Computed values

reaction RuHF(g) + e⁻ → RuH(g) + F⁻(g) | B2GP-PLYP-D3(BJ)//ωB97X-D3(BJ) (remark: not checked against measurements; a ground state's spin is unsure) | thermodynamic threshold energy at 0 K 1.01 eV
the gas-phase dissociative ionization e⁻ + PH(OH) → P(OH) + H⁺ + 2 e⁻ | PBE0-D3(BJ)//ωB97X-D3(BJ) (remark: not checked against measurements) | thermodynamic threshold energy at 0 K 16.67 eV